Simulation summary

With r2SCAN meta-GGA, we obtain for a Si dangling bond (backed by two Si and one Ge, a centre of the Pb family) near the interface of SiO2 on Si0.75Ge0.25(001) strained to Si (0.9 Å into the Si0.75Ge0.25 from interface 1, total charge 0, reaction: Si-H + H2O → Si-OH + H2) (remark: one path at one site in one model; an end point may not be fully relaxed; not checked against measurements) an energy of the transition state relative to the neutral passivated site alone and H2O in the gas of 1.38 eV and an energy of the final state relative to the neutral passivated site alone and H2O in the gas of -0.43 eV. Calculations on the etch step (*Si)2(*SiH)Si(NH2) + H2O(g) + H2O(g) → (*Si)(*SiH)Si(NH2)(OH) + *SiH + H2O(g) (H2O breaking the Si-Si back bond, with a second H2O as the proton's relay) on Si(100)-(2×1), with one NH2 and one H on each dimer, and every NH2 on the same side of the row (1.18 nm² cell) with HSE06-D3(BJ)//r2SCAN+rVV10 with a ωB97M-V cluster correction (remark: not checked against measurements) yield a co-adsorption energy of both molecules before reaction (negative if bound) of -1.07 eV, a reaction energy (from the separated reactants to the separated products) of -0.42 eV, a reaction energy (from the separated reactants to the adsorbed products, before desorption) of -0.88 eV and a desorption energy of the gaseous product of 0.46 eV. Calculations on the hcp-Ru Σ7 (0001) twist GB with O at the boundary (interstitial, 2.26 solute atoms per nm²) with r2SCAN meta-GGA (remark: the solute changed the boundary's structure) yield a shortest O-Ru distance of 2.08 Å, a Bader charge of the O solute of -1.03 e and an expansion normal to the boundary, relative to the clean one of 0.11 Å. With CCSD(T)//ωB97X-D3(BJ), we obtain for the gas-phase dissociation SiCl2(SMe2) → SiCl(SMe2) + Cl (remark: not checked against measurements) a bond dissociation energy at 0 K of 4.25 eV. With ωB97M-V//ωB97X-D3(BJ), we obtain for dissociative electron attachment to gas-phase SiCl2(OH)2 forming OH⁻ and SiCl2(OH) (remark: not checked against measurements) a thermochemical threshold energy at 0 K of 3.98 eV. Calculations on the aqueous half-reaction [RuF4(H2O)2]⁻ + e⁻ ⇌ [RuF4(H2O)2]²⁻ with ωB97M-V/SMD//B3LYP-D4 with 12 explicit outer waters (remark: the method's mean absolute error on like measurements is 0.19 V) yield a standard reduction potential vs SHE of -0.56 V. With r2SCAN+rVV10, we obtain for an MFM capacitor at V = 0 (film: Pca21 Hf0.5Zr0.5O2 (001), both electrodes: Nb (110)) (8 cation planes thick, ordered alloy, bcc Nb strained to fit the film, abrupt single-domain model, polarization counted from cubic fluorite, planes counted from the interface that the polarization points away from) (remark: not checked against measurements) a mean cation Bader charge in cation plane 7 of 2.66 e and a mean cation Bader charge in cation plane 8 of 2.16 e. With LAK on r2SCAN geometries, we obtain for an O atom (bonded to 1 In and 3 Zn; 2.53 Å from the defect) at an O vacancy (charge +2; the missing O was bonded to 1 In and 3 Zn; nearest metals Zn at 2.0 Å, In at 2.3 Å, Zn at 2.4 Å, Zn at 2.5 Å and In at 3.6 Å) in amorphous In-Ga-Zn-O (In:Ga:Zn = 5:1:6) (remark: such values missed their lab check; a learned potential made the glass) a quadrupole coupling C_Q of ¹⁷O of 3.84 MHz. Calculations on the reaction Mo(NMe2)4 → Mo(NMe2)3* + NMe2* (Mo(NMe2)4 = tetrakis(dimethylamido)molybdenum) on bare (111) face of platinum (1.07 nm² cell) with optB88-vdW//r2SCAN+rVV10 (remark: not checked against measurements; its electronic state is in doubt; other bonds change too) yield a reaction energy (from the separated reactants to the adsorbed products, with the surface annealed) of -3.45 eV. Calculations on an In atom (neighbours O at 2.09, 2.10, 2.13, 2.25, 2.33 and 2.56 Å; nearest metal Zn at 3.21 Å; 3.46 Å from the defect) at interstitial H (charge 0; as H on metal; nearest metals Zn at 1.6 Å, Zn at 2.1 Å, Zn at 2.8 Å, Zn at 3.2 Å and In at 3.3 Å) in amorphous In-Ga-Zn-O (In:Ga:Zn = 1:1:2) with r2SCAN meta-GGA (remark: a learned potential made the glass; the structure isn't a minimum in HSE06; this method's Ga and In couplings were 30 to 70% too small in two measured radicals; the isotropic part lacks core polarization; this form is never the stable one in HSE06) yield an isotropic ¹¹⁵In hyperfine coupling of -21.6 MHz, a principal ¹¹⁵In hyperfine value (smallest in size) of -21.3 MHz, a principal ¹¹⁵In hyperfine value (middle in size) of -21.7 MHz and a principal ¹¹⁵In hyperfine value (largest in size) of -22.0 MHz. Calculations on pyridine adsorbed on α-quartz SiO2(0001) with 9.7 geminal silanols per nm² (coverage 0.70 per nm², intact) with RPA+rSE@PBEsol//r2SCAN+rVV10 (remark: the same calculation in CCSD(T)-corrected RPA+rSE missed its lab check) yield an adsorption energy (negative if bound) of -0.60 eV. Calculations on an interstitial O2 molecule in amorphous In-Ga-Zn oxide (In:Ga:Zn = 4:2:3) (at a site beside a void where it rests at charge 0 as a triplet O2 molecule, with O bonded to no metal, and O bonded to no metal) with HSE06 (relaxed in HSE06) (remark: a learned potential made the glass; not checked against measurements, and a related check on crystals missed; one site in one model) yield a transition level below conduction band (0/-2) of 0.78 eV, a transition level below conduction band (0/-1) of 1.04 eV and a transition level below conduction band (-1/-2) of 0.52 eV.